{"formula": "the reaction Mo(PF3)6(g) + 2 SiHCl3(g) + 2 H2(g) → MoSi2(s) + 6 PF3(g) + 6 HCl(g)", "xc": "optB88-vdW//rev-vdW-DF2", "remark": "this method missed its lab check, putting depositions too far uphill", "reaction free energy at 200 °C with each gas at 1 bar [eV]": 1.04, "reaction free energy at 300 °C with each gas at 1 bar [eV]": -0.06, "reaction free energy at 400 °C with each gas at 1 bar [eV]": -1.15}